At the rev-vdW-DF2//PBE0-D3(BJ) level, the gas-phase reaction CH3CCN(CH3)CH3 → CH3N(CH3)CCCH2 + H (remark: not checked against measurements) shows a molar reaction enthalpy at 298 K of 345.4 kJ/mol. According to DLPNO-CCSD(T)/CBS//B3LYP-D4 plus ωB97M-V/SMD solvation, HF + Y(OH)2(OYF(OH)(H2O))(H2O) = YF2(OH)(H2O) + Y(OH)3(H2O) (aqueous, left to right) (non-ionized species at 1 mol·L⁻¹ in pure water, solvent not modeled explicitly) (remark: checked against only a few measurements; the continuum hydrates HF too weakly) has a free-energy change ΔG from reactants to products at 25 °C of -30.9 kJ/mol. At the a mean-field microkinetic model on rev-vdW-DF2 (worse than guessing on published processes) level, thermal ALD of RuSi on Ru/Si-terminated CsCl-type RuSi(110) from Ru(Me-amd)2(CO)2, then SiHCl3, then H2 (doses: 10 Pa for 2 s then 100 Pa for 10 s then 100 Pa for 10 s, with 5 s purges, Me-amd: N,N'-dimethylacetamidinate) (remark: this model missed its lab check; growth from the precursor alone may be false; the model has no sink for the precursor's carbon, so any that stays limits growth; no sign that the precursor is stable; some by-products' volatility is assumed; saturation is unsure, as dense layers rebuild the surface; the precursor may go on decomposing, so the real window may end far lower; the film may be impure; a dose's limit may be the assumed depth at some temperatures) shows an ALD process window, max. temperature (50–400 °C scanned) of 400 °C. At the RPBE//r2SCAN+rVV10 level, the reaction PH3(g) → PH2* + H* (dissociative adsorption) at the two atoms of one dimer (bare Si and bare Si) on clean Si(001)-(2×1) with a single subsurface C dopant atom just under the site (A = 2.36 nm² per surface cell) (remark: not checked against measurements; the adsorbed state is at another site) shows an E_ads of the unreacted molecule (negative = bound) of -0.67 eV. At the optB86b-vdW level, an 8-layer stack of WSe2 in AbA BcB CaC AbA BcB CaC AbA BcB stacking (sites lettered from the bottom, anions in capitals) (remark: not checked against measurements) shows a van der Waals gap between the facing atomic planes of layers 1 and 2 from the bottom of 3.198 Å, a van der Waals gap between the facing atomic planes of layers 2 and 3 from the bottom of 3.198 Å, a van der Waals gap between the facing atomic planes of layers 3 and 4 from the bottom of 3.198 Å, a van der Waals gap between the facing atomic planes of layers 4 and 5 from the bottom of 3.199 Å, a van der Waals gap between the facing atomic planes of layers 5 and 6 from the bottom of 3.198 Å and a van der Waals gap between the facing atomic planes of layers 6 and 7 from the bottom of 3.197 Å. According to PBEsol + harmonic transition-state theory on rescaled r2SCAN geometries and vibrations, diffusion of interstitial P in hexagonal ruthenium metal [P63/mmc] (parallel to [001], where diffusion is fastest, PH3 and H2 partial pressures of 1 bar each, dilute-solution approximation, ignoring compound formation) (remark: not checked against measurements; the small cell strains the interstitial, raising its energy; the small cell strains the saddle, raising its energy) has a log₁₀ of the permeability Φ (atoms m⁻¹ s⁻¹) at 100 °C of -35.6, a log₁₀ of the permeability Φ (atoms m⁻¹ s⁻¹) at 400 °C of -9.6 and a log₁₀ of the permeability Φ (atoms m⁻¹ s⁻¹) at 800 °C of 2.6. According to RPBE-D3//r2SCAN+rVV10, Sn(NMe2)4 adsorbed on hydroxylated monoclinic HfO2(-111), with 2.3 terminal OH and 2.3 bridging OH per nm² (coverage 0.76 × 10¹⁴ cm⁻², molecular state) (remark: not checked against measurements; at best metastable, as a reacted form is lower in r2SCAN+rVV10) has an adsorption energy E_ads (negative = exothermic) of -1.81 eV. At the r2SCAN+rVV10 level, the reaction PH3(g) → PH2* + H* (dissociative adsorption; PH2 goes to the Ga atom and H to the As atom) at two bonded surface atoms (bare Ga and bare As) on clean GaAs(110) surface (A = 1.35 nm² per surface cell) (remark: this method missed its lab check on barriers) shows an activation barrier relative to the adsorbed state of 1.38 eV, an apparent activation energy (TS relative to the separated reactants) of 0.56 eV and a reverse activation barrier Ea(rev) of 1.11 eV.